Computed values

We ran PBEsol on rock-salt NaCl in Fm-3m and found that its lattice parameter a is 5.610 Å, its crystal density is 2.198 g cm⁻³, its mean NN distance is 2.805 Å and its average distance between Cl and its 6 nearest neighbours is 2.805 Å. Experimentally, it has a = 5.63 Å (NaCl type, 298 K) and a density of 2.165 g/cm³ (rock salt).
When Pd_Ni (next to 1 Co and 11 Ni) in CoNi8 in I4/mmm (site fraction 1/24) is calculated with PBEsol, the lattice parameter a is 7.388 Å, the lattice constant c is 3.483 Å, the mean dopant-site bond length (CN = 12) is 2.502 Å and the atomic volume change ΔΩ/Ω_0 is 1.748 %.
When La6Ga2NO in Fm-3m is calculated with r²SCAN, the lattice parameter a is 10.07 Å.
We ran r²SCAN on Re_Au in L12 AuCu3 (site fraction 1/8) and found that its lattice parameter a is 3.726 Å, its mean dopant-site bond length (CN = 12) is 2.594 Å and its atomic volume change ΔΩ/Ω_0 is -0.828 %.
We ran r²SCAN on MoCrAs4 in Cm and found that its lattice parameter a is 8.968 Å, its b-axis length is 3.272 Å, its lattice constant c is 7.575 Å, its crystal density is 7.706 g cm⁻³, its mean NN distance is 2.507 Å and its β (conventional cell) is 119.8 deg.
When Bi_Sn in MgTl2SnS4 in I-42m (site fraction 1/4) is calculated with HSE06, the lattice parameter a is 7.952 Å, the lattice constant c is 6.634 Å, the mean dopant-site bond length (CN = 4) is 2.580 Å and the atomic volume change ΔΩ/Ω_0 is 0.871 %.
We ran r²SCAN on HfZr2Zn3 in P4/mmm and found that its lattice parameter a is 3.305 Å, its lattice constant c is 9.941 Å, its crystal density is 8.517 g cm⁻³, its mean NN distance is 2.854 Å and its shortest interatomic distance is 2.835 Å.
When HfZrSe2Te2 in P3m1 is calculated with r²SCAN+D3(BJ), the lattice parameter a is 3.870 Å and the lattice constant c is 25.99 Å.
We ran r²SCAN on Ag5Bi2O6 in P-31m and found that its lattice parameter a is 6.084 Å and its lattice constant c is 6.437 Å.
When SnGe6Si in I-4 is calculated with r²SCAN, the lattice parameter a is 5.761 Å and the lattice constant c is 11.46 Å.
When LaYAgCu in P4mm is calculated with r²SCAN, the lattice parameter a is 3.600 Å and the lattice constant c is 7.403 Å.
When Ni_Bi in copper bismuthate in P4/ncc (site fraction 1/8) is calculated with PBEsol (remark: not the ground state), the lattice parameter a is 8.299 Å, the lattice constant c is 5.802 Å, the mean dopant-site bond length (CN = 4) is 1.946 Å and the atomic volume change ΔΩ/Ω_0 is -3.376 %.
When Y5Se5S2 in C2/m is calculated with r²SCAN, the lattice parameter a is 13.24 Å, the b-axis length is 3.947 Å and the lattice constant c is 11.92 Å.
We ran r²SCAN on Be_Si (site 4 of 8) in 24R-silicon carbide in R3m (x_Be = 3.12%) and found that its lattice parameter a is 3.074 Å, its lattice constant c is 60.52 Å, its mean dopant-site bond length (CN = 4) is 1.927 Å and its atomic volume change ΔΩ/Ω_0 is -0.122 %.
We ran HSE06 on In_V in cubic hafnium pyrovanadate in Pa-3 (site fraction 1/8) and found that its lattice parameter a is 8.919 Å, its mean dopant-site bond length (CN = 4) is 1.995 Å and its atomic volume change ΔΩ/Ω_0 is 1.831 %.
We ran r²SCAN on Lu_W in alpha-tungsten carbide (site fraction 1/18) and found that its lattice parameter a is 2.932 Å, its lattice constant c is 2.844 Å, its mean dopant-site bond length (CN = 6) is 2.313 Å and its atomic volume change ΔΩ/Ω_0 is 1.642 %.
We ran HSE06 on Ca2LaBiO6 in R-3 and found that its lattice parameter a is 5.992 Å, its lattice constant c is 14.74 Å, its crystal density is 5.696 g cm⁻³, its mean NN distance is 2.175 Å and its shortest interatomic distance is 2.100 Å.
When Li_Ag (next to 8 Ag and 4 Ga) in Ag6GaAl in P4/mmm (site fraction 1/24) is calculated with r²SCAN, the lattice parameter a is 4.063 Å, the lattice constant c is 8.076 Å, the mean dopant-site bond length (CN = 12) is 2.852 Å and the atomic volume change ΔΩ/Ω_0 is -0.671 %.
We ran r²SCAN on InAl3P4 in R3m and found that its lattice parameter a is 3.945 Å and its lattice constant c is 38.75 Å.
When Ba2CdBi2 in Cmc21 is calculated with r²SCAN, the lattice parameter a is 5.029 Å, the b-axis length is 18.74 Å and the lattice constant c is 8.560 Å.
We ran r²SCAN on Zr_Ta (site 1 of 2) in Ta4SnC2As in P-6m2 (site fraction 1/16) and found that its lattice parameter a is 3.306 Å, its lattice constant c is 12.73 Å, its mean dopant-site bond length (CN = 3) is 2.302 Å and its atomic volume change ΔΩ/Ω_0 is 0.805 %.
We ran r²SCAN on Se_Te (next to 3 Sc) in BaScCuTe3 in P2_1/m (site fraction 1/18) and found that its lattice parameter a is 9.068 Å, its b-axis length is 4.312 Å, its lattice constant c is 9.757 Å, its mean dopant-site bond length (CN = 3) is 2.779 Å and its atomic volume change ΔΩ/Ω_0 is -1.212 %.
We ran r²SCAN on CdHgS2 in I-42d and found that its lattice parameter a is 5.900 Å and its lattice constant c is 11.82 Å.
We ran r²SCAN on Sn_Al (6-fold site) in Cu2Al3 in P-3m1 (site fraction 1/18) and found that its lattice parameter a is 4.136 Å, its lattice constant c is 5.021 Å, its mean dopant-site bond length (CN = 6) is 2.610 Å and its atomic volume change ΔΩ/Ω_0 is 2.327 %.